Calculated properties

ωB97M-V/C-PCM//B3LYP-D4 gives the aqueous cleavage of the Ta-N bond of TaO(OH)2-NHTaO(OH)2 (a cluster model of the oxidised surface of a nitride of Ta) by H3PO4 (3 further explicit waters, etchant at 1 mol/L, a path on which the metal first binds the new group) (remark: this method missed its lab check; another path, with a much lower barrier, may be taken instead; rough, as its top isn't a saddle; the metal has fewer neighbors than in many solids, so may react far more easily than its film; the metal may hold too few waters; ωB97M-V's barriers on metals are below measured ones; forms with a further bridge, which can be much lower, were left out) a ΔG‡ at 25 °C (maximum rise in G from the reactants or any prior minimum) of 55.9 kJ/mol and a log10 of the Eyring rate constant per bond (s⁻¹) at 25 °C and 1 M etchant of 3.0.

DD-PBE0 on HSE06 geometries predicts that H in an interstitial position adjacent to Hf incorporated on the Al sublattice in alpha-aluminium oxide in R-3c, rhombohedral (defect charge -1, electron spin 1/2, point symmetry ~C1) has a net spin magnetization summed over all Al sites of 0.05 electrons, a net spin magnetization summed over all H sites of 0.07 electrons, a net spin magnetization summed over all Hf sites of 0.59 electrons and a net spin magnetization summed over all O sites of 0.28 electrons.

r²SCAN+rVV10 gives the band of the scissor of NH2 bonded to Si (one mode per cell) at the reacting site before the step N-H* + SiCl4 → N-SiCl3* + HCl on (0001) face of beta-Si₃N₄ carrying 6.0 NH₂ sites and 6.0 NH sites per nm² (slab model with a cell area of 1.5 nm²) (remark: such values missed their lab check in r2SCAN+rVV10) a harmonic vibrational wavenumber ν̃ of 1528 cm-1 and a harmonic wavenumber ν̃ of the deuterated analogue (D instead of H) of 1146 cm-1.

HSE06+D3(BJ)//r²SCAN+rVV10 gives a 2-atom W cluster on Si(100)-(2×1):Cl with one Cl on each dimer atom (lowest-energy structure found, surface reactions included) (remark: the same calculation in r2SCAN+rVV10 missed its lab check; an atom lies within the surface; includes the cost of raising sunken adatoms to the surface; it reacts with the surface, and a lower structure may well be missing) an E_b/n relative to isolated adatoms (positive = attractive) of 0.64 eV.

optB88-vdW//rev-vdW-DF2 predicts that SiH₂Cl* on Mo₃Si(110) (Si-terminated) with 17.7 F per nm² pre-adsorbed (periodic surface cell of 1.35 square nanometres) (remark: the same calculation in rev-vdW-DF2 missed its lab check on clean surfaces; the surface itself rearranges) has a ΔE_f (vs. SiH₄(g), HCl(g), H₂(g)) of 0.38 eV and a coverage-induced change in adsorption energy from the clean surface (positive if weaker) of 2.31 eV.

transition-state theory with Eckart tunneling on PBE0-D3(BJ)//ωB97X-D3(BJ) predicts that the gas-phase ligand exchange Rh(hfac)(CO)2 + Zn(C2H5)2 → Rh(C2H5)(CO)2 + Zn(C2H5)(hfac) (hfac: hexafluoroacetylacetonate) (remark: not checked against measurements) has a log10 k at 100 °C (high-pressure limit, k in cm³ molecule⁻¹ s⁻¹) of -18.5, a log10 k at 200 °C (high-pressure limit, k in cm³ molecule⁻¹ s⁻¹) of -18.0, a log10 k at 300 °C (high-pressure limit, k in cm³ molecule⁻¹ s⁻¹) of -17.7 and a log10 k at 400 °C (high-pressure limit, k in cm³ molecule⁻¹ s⁻¹) of -17.4.

RPBE predicts that N diffusion along the Σ3(112)[1-10] symmetric tilt GB in fcc Cu (remark: the same calculation in r2SCAN missed its lab check) has an E_a along [1-10], with any defect formation energy included of 0.32 eV, an activation energy difference relative to bulk diffusion, along the easiest direction of -0.54 eV and a segregation-corrected activation energy difference, Q_gb + E_seg − Q_bulk (easiest direction) of -0.83 eV.

TASK on r²SCAN geometries predicts that diamond (Fd-3m) with As_C defects at a concentration of 1.4×10²¹ cm⁻³ (site fraction 0.781%) (neutral dopants in a periodic supercell, undoped r2SCAN lattice parameters, without SOC) (remark: not checked against measurements) has a penetration of the Fermi level into the conduction band of 0.294 eV.